First-principles data

MgO5V2 [Cmcm, No. 63] / Meep, on r2SCAN+U with the gap of HSE06 / wire-grid polarisation extinction ratio for 365 nm light 0.0 dB / wire grid polarizer transmission (365 nm) 96 %
La2SeSn [I4_1/amd, No. 141] / Meep, on r2SCAN / wire-grid polarisation extinction ratio for 365 nm light 18.8 dB / wire grid polarizer transmission (365 nm) 66 %
Ag2GeS2Te [Imm2, No. 44], gap: own, wavelength: 365, period: 100, width: 30, height: 150 / Meep, on r2SCAN / wire-grid polarisation extinction ratio for 365 nm light 17.9 dB / wire grid polarizer transmission (365 nm) 72 %
Er3Pd8Sb4 [Fm-3m, No. 225] / Meep, on r2SCAN / wire-grid polarisation extinction ratio for 365 nm light 25.5 dB / wire grid polarizer transmission (365 nm) 65 %
HgTm2 [Pnma, No. 62] / Meep, on r2SCAN / wire-grid polarisation extinction ratio for 365 nm light 25.2 dB / wire grid polarizer transmission (365 nm) 65 %
FeO4Sb [Cmmm, No. 65] / Meep, on r2SCAN+U with the gap of HSE06 / wire-grid polarisation extinction ratio for 365 nm light 0.3 dB / wire grid polarizer transmission (365 nm) 96 %
C2Sc3 [R-3m, No. 166] / Meep, on r2SCAN+rVV10 / wire-grid polarisation extinction ratio for 365 nm light 19.1 dB / wire grid polarizer transmission (365 nm) 65 %
AlIr3Y3 [Cmcm, No. 63] / Meep, on r2SCAN / wire-grid polarisation extinction ratio for 365 nm light 29.0 dB / wire grid polarizer transmission (365 nm) 65 %
Ho4GaS3 [Pm-3m] / Meep, on r2SCAN / wire-grid polarisation extinction ratio for 365 nm light 13.5 dB / wire grid polarizer transmission (365 nm) 63 %
rock-salt ScSe / Meep, on r2SCAN / wire-grid polarisation extinction ratio for 365 nm light 5.2 dB / wire grid polarizer transmission (365 nm) 82 %
Cd6O8Sb [Fm-3m, No. 225] / Meep, on r2SCAN / wire-grid polarisation extinction ratio for 365 nm light 0.7 dB / wire grid polarizer transmission (365 nm) 94 %
Sc4SiTe3 [R-3m, No. 166] / Meep, on r2SCAN / wire-grid polarisation extinction ratio for 365 nm light 20.5 dB / wire grid polarizer transmission (365 nm) 68 %
zinc-blende InSb / Meep, on r2SCAN+rVV10 with the gap of HSE06 / wire-grid polarisation extinction ratio for 365 nm light 33.1 dB / wire grid polarizer transmission (365 nm) 62 %
GaIrO6Sr2 [C2/m, No. 12] / Meep, on r2SCAN / wire-grid polarisation extinction ratio for 365 nm light 4.3 dB / wire grid polarizer transmission (365 nm) 78 %
ZrPdSb [Pnma] / Meep, on r2SCAN / wire-grid polarisation extinction ratio for 365 nm light 29.0 dB / wire grid polarizer transmission (365 nm) 65 %
Pd7Se4 [P21212] / Meep, on r2SCAN / wire-grid polarisation extinction ratio for 365 nm light 21.8 dB / wire grid polarizer transmission (365 nm) 65 %